PBE+D3(BJ) run on Cd2AsI (space group P3m1), sheet, 2 layers (remark: doubtful) finished: work function Φ = 4.28 eV
AM05 run on rhombohedral CoNi (space group R-3m) finished: average DOS within approximately ±0.2 eV of the Fermi level = 1.083 states/eV per atom, mean Fermi velocity ⟨vF⟩ = 3.441 10⁵ m/s, spin polarization near the Fermi level = -70.29 %, largest local spin magnetic moment μ_spin = 1.575 Bohr magnetons; vs experiment: CoNi (Fm-3m): ordered moment = 1.8 μB (for Co, neutron diffraction)
PBE run on monoclinic ordered Sn0.4Ge0.6 (space group C2/m) (remark: doubtful) finished: average DOS within approximately ±0.2 eV of the Fermi level = 0.066 states/eV per atom
PBEsol run on tetragonal SrCaSn2O6 (space group I-42m) finished: conduction-band effective mass = 0.30 mₑ
HSE03 run on trigonal ordered GaP0.5As0.5 (space group P3m1), neutral native As interstitial, 36-atom cell (remark: doubtful) finished: cell spin magnetic moment = 1 Bohr magnetons
SCAN run on rock-salt NaF (space group Fm-3m), (001) surface, 9.3 Å film (remark: doubtful: it includes the strain energy of another functional's geometry) finished: γ_surf = 0.40 J m-2
RPBE+U run on monoclinic Zr2MoWO10 (space group Cm) (remark: doubtful: it includes the strain energy of another functional's geometry) finished: enthalpy of mixing ΔH_mix from the Pm end members ZrMoO5 and ZrWO5 = 0.903 meV per atom
PBE run on Ga, (010) film, about 12 Å thick, with As for the outermost Ga finished: average DOS within approximately ±0.2 eV of the Fermi level = 0.392 states/eV per atom
PBE run on monoclinic Be2Al3GaO8 (space group Pm), neutral vacant Al site (site 1 of 3), 42-atom cell, from the pure elements finished: formation energy E_f = 11.95 eV
PBE run on rhombohedral AuInSn(0001) surface (space group R-3m), 15.3 Å film (remark: doubtful: it includes the strain energy of another functional's geometry) finished: γ_surf = 0.37 J m-2
PET-MAD-S 1.6+D3(BJ) (machine-learned potential) run on rhombohedral BiSbSeTe2 (space group R3m) finished: mean atomic volume = 31.7 A^3/atom
r2SCAN run on Ge(111) surface, 19.5 Å film, hydrogen-capped finished: VBM depth below vacuum = 4.46 eV
r²SCAN+D3(BJ) run on rhombohedral BeGeAs2 (space group R3m), substitutional Ga on the Ge site, 1 in 7 (remark: doubtful: it includes the strain energy of another functional's geometry) finished: substitution energy E_sub = -0.40 eV
PBE run on orthorhombic Y2Sc3N5 (space group Immm), substitutional C on the N site (site 1 of 3), 10% C finished: calculated energy gap between occupied and unoccupied states = 0.000 eV
r²SCAN+D3(BJ) run on In3Ga3S2Se4 (space group Cm), sheet, 1 layer finished: conduction band minimum below the vacuum level = 4.11 eV
EAM (force field) run on Ni (space group Fm-3m), (110) surface, 6.1 Å film finished: γ_surf = 1.98 J m-2; vs experiment: Ni (Fm-3m): mean surface energy = 2.28 J/m²
PBE+D3(BJ) run on trigonal Nb3Cl8 (space group P-3m1), freestanding sheet, 3 layers finished: average DOS within approximately ±0.2 eV of the Fermi level = 0.466 states/eV per atom
PBE run on Rb2SnClI5 (space group I4mm) finished: calculated band-gap energy = 0.17 eV
PBE run on LiAg3Pd2H4 (space group Amm2) finished: mean atomic volume = 11.4 A^3/atom
PBE run on CaC2-type LaC2(110) surface, 14.0 Å film finished: work function Φ = 2.41 eV
PBE run on trigonal ordered Mg0.5Zn0.5O (space group P3m1), substitutional F on the O site (site 6 of 6), 1 in 18 finished: calculated largest gap near EF = 1.102 eV, calculated energy gap between occupied and unoccupied states = 0.000 eV; vs experiment: Mg0.5Zn0.5O (alloy): band gap = 4.5 eV (film, metastable solid solution)
r2SCAN run on V2CN (space group P4/mmm), (110) surface, 8.3 Å film finished: average DOS within approximately ±0.2 eV of the Fermi level = 0.773 states/eV per atom
HSE06@PBE run on chalcopyrite MgSiAs2(110) surface (space group I-42d), 12.6 Å film finished: VBM depth below vacuum = 5.66 eV
PW91 run on cubic Co(111) surface (space group Fm-3m), 4.1 Å film finished: magnetic moment = 1.68 μB per atom
r²SCAN+D3(BJ) run on orthorhombic LaScO3(100) surface (space group Pnma), 5.8 Å film finished: conduction band minimum below the vacuum level = 1.76 eV
LDA run on β-Bi2Ti4O11, substitutional Si on the Bi site, 1 in 4 finished: cell spin magnetic moment = 1 Bohr magnetons, largest local spin magnetic moment μ_spin = 0.707 Bohr magnetons
LDA run on Hg3S2Te (space group C2), Br substituting for S, 1 in 8 (remark: doubtful: it includes the strain energy of another functional's geometry) finished: substitution energy E_sub = 0.12 eV
PBEsol run on rhombohedral Y2ScAlO6 (space group R3) finished: calculated band-gap energy = 4.67 eV
r2SCAN run on monoclinic BaSnS2(010) surface (space group P21/c), 18.0 Å film (remark: doubtful: it includes the strain energy of another functional's geometry) finished: γ_surf = 0.24 J m-2
WC run on monoclinic PbCd4S5(010) surface (space group C2/m), 5.8 Å film finished: work function Φ = 4.55 eV
optB88-vdW run on tetragonal Li5ScN2Te (space group P4/mmm), substitutional Ge on the Sc site, 1 in 4 (remark: doubtful) finished: average DOS within approximately ±0.4 eV of the Fermi level = 0.103 states/eV per atom
Stillinger-Weber (force field) run on Cd2Hg2S3Se (space group Pmm2) finished: mean atomic volume = 25.7 A^3/atom